Calculated properties

Sr₃TeSe₂ (P3̄m1, no. 164) by r2SCAN + spin-orbit coupling → intrinsic carrier concentration at 900 K 4.4e+14 per cm³
NaTmGeO4 (Pnma), at 600 K by DFT-r2SCAN → κ_L,a 2.2 W/m-K, lattice thermal conductivity along the b axis 3.3 W/m-K, lattice part of the thermal conductivity along c 2.4 W/m-K
scheelite erbium orthovanadate by DFT-r2SCAN → 1D u_rms(Er) at 298 K 0.064 Å, 1D u_rms(V) at 298 K 0.062 Å, 1D u_rms(O) at 298 K 0.081 Å
Mn₂AlCr₃S₈ (R3̄m, no. 166), at 300 K by DFT-r2SCAN → lattice thermal conductivity κ_L of an individual 100 nm crystallite along the a axis 7.6 W/m-K, lattice thermal conductivity along the b axis within a single 100 nm grain 7.6 W/m-K, lattice thermal conductivity along the c axis within a single 100 nm grain 6.9 W/m-K